body-centered cubic Nb(100) grown on orthorhombic antiperovskite Ba3GeO(010)
functional: r2SCAN+rVV10
shortest distance across: 1.93 Å
interface dipole: 1.78 eV

orthorhombic GeAsSe(001) grown on tetragonal HgCdTe2(100) [zincblende (110)]
functional: r2SCAN+rVV10
work of separation: 0.18 J/m²
shortest distance across: 3.46 Å
interface dipole: 0.01 eV

ZrNBr on PtSSe
functional: r2SCAN+rVV10 with HSE06 band edges
electron barrier from the lower sheet into the upper: -0.557 eV

Mg2Cu/β-Ga2O3(-201) metal-semiconductor junction
functional: r2SCAN
interface energy: -5.11 J/m²

RhTe2/ZnO(10-10) metal-semiconductor junction
functional: r2SCAN
interface energy: 0.96 J/m²

monoclinic La2Si2O7(001) grown on face-centered cubic Pt(100)
functional: r2SCAN+rVV10
remark: this method missed its lab check
electronic permittivity of the film along the normal: 3.27

amorphous ZrO2 covered by Pd3Mo
functional: r2SCAN with HSE06 band edges
remark: a learned potential made the glass; doubtful
hole barrier: 3.301 eV

Lu3Si5/InGaP2(001) metal-semiconductor junction
functional: r2SCAN
interface energy: 0.01 J/m²

N substituting for Si at the NiSi(010)/Si(001) interface, 1.69·10¹⁴ at./cm²
functional: HSE06
remark: another sort of site lies lower; a nearly equal site gives another shift; a lone dopant may differ; an idealized interface; the same calculation in r2SCAN failed its lab check
energy relative to the main interface site (in place of Si, in the interior of Si): 1.90 eV
energy relative to the main interface site (in place of Si, in the third atomic layer of Si): 1.26 eV
energy relative to the main interface site (in place of Si, in the first atomic layer of Si): -0.02 eV
energy relative to the main interface site (as an interstitial, in the interface): -0.55 eV
energy relative to the main interface site (in place of Si, in the first atomic layer of NiSi): 0.00 eV
energy relative to the main interface site (in place of Si, in the interior of NiSi): 3.48 eV

amorphous Al2O3 covered by crystalline Ir, with 2 O/nm² at the interface
functional: r2SCAN with HSE06 band edges
remark: a learned potential made the glass; doubtful
hole barrier: 2.971 eV

Al0.125Ga0.875P0.5Sb0.5/Ge heterojunction, (110) orientation, at the in-plane lattice constant of Ge
functional: HSE06+SOC
hole barrier from the first layer into the second: -0.273 eV
calculated first layer's gap: 1.043 eV
calculated second layer's gap: 0.716 eV

F-43m SiGe(110) on Fd-3m ZnAl2S4(110)
functional: r2SCAN+rVV10
work of separation: 0.86 J/m²
shortest distance across: 2.15 Å
interface dipole: -0.60 eV